Simulation summary

Task: estimate the r2SCAN result for Li2BaCl4 (I422).
Answer: reduction limit V_red (vs. Li) 0.00 V, Li capacity of the first oxidation step 183 mAh/g and first-step Li uptake capacity 0 mAh/g

Q: What does r2SCAN give for wurtzite lithium fluoride?
A: The reduction limit V_red (vs. Li) is 0.00 V, the Li capacity of the first oxidation step is 1033 mAh/g and the first-step Li uptake capacity is 0 mAh/g.